First-principles data

hexagonal Ni$_{2}$SrNaO$_{6}$ (space group No. 187)
functional: r2SCAN meta-GGA
formation energy from the elements: -1.4 eV per atom

KSmF4 (space group Pnma)
functional: r²SCAN0
formation energy from the elements: -4.1 eV per atom

α-AuTi
functional: r2SCAN meta-GGA
formation energy from the elements: -0.5 eV per atom

tetragonal CuCs$_{2}$O$_{2}$ (space group No. 135)
functional: r²SCAN+rVV10
formation energy from the elements: -1.1 eV per atom

trigonal NbBe$_{2}$Si$_{2}$N$_{5}$ (space group No. 156)
functional: r2SCAN meta-GGA
formation energy from the elements: -1.2 eV per atom

tetragonal VMgLiO$_{4}$ (space group No. 82)
functional: r²SCAN+D3
formation energy from the elements: -2.6 eV per atom

orthorhombic TaO$_{2}$Br (space group No. 63)
functional: r2SCAN meta-GGA
formation energy from the elements: -2.5 eV per atom

tetragonal GeSi$_{2}$O$_{6}$ (space group No. 122)
functional: r2SCAN meta-GGA
formation energy from the elements: -2.6 eV per atom

orthorhombic IrTaB (space group No. 62)
functional: DFT (PBE)
formation energy from the elements: -0.6 eV per atom

hexagonal GaIn$_{2}$Au$_{6}$ (space group No. 189)
functional: r2SCAN meta-GGA
formation energy from the elements: -0.1 eV per atom

hexagonal LuKPo$_{2}$ (space group No. 194)
functional: r²SCAN+rVV10
formation energy from the elements: -1.3 eV per atom

orthorhombic Os$_{2}$WU$_{2}$ (space group No. 63), NSP calculation
functional: r2SCAN meta-GGA
formation energy from the elements: -0.1 eV per atom

orthorhombic Ag$_{2}$RbF$_{5}$ (space group No. 65)
functional: r2SCAN meta-GGA
formation energy from the elements: -1.8 eV per atom

MnFeRuSb (space group F-43m)
functional: r2SCAN meta-GGA
formation energy from the elements: 0.0 eV per atom

SbBrCl2 (space group Pnma)
functional: r²SCAN+D4
formation energy from the elements: -0.9 eV per atom

monoclinic GaKGeS$_{4}$ (space group No. 5)
functional: r²SCAN+rVV10
formation energy from the elements: -0.9 eV per atom